Computed values

CdMg3S3Se (R3m, No. 160)
functional: GGA-PBEsol
mean atomic volume: 24 A^3/atom

BaSr3SiGe3 (Pmm2, No. 25)
functional: GGA-PBEsol
mean atomic volume: 29 A^3/atom

Al2Se2Te (I41md, No. 109)
functional: r²SCAN
mean atomic volume: 29 A^3/atom

Zr2S3Se (P-3m1)
functional: HSE06+D3(BJ)
mean atomic volume: 22 A^3/atom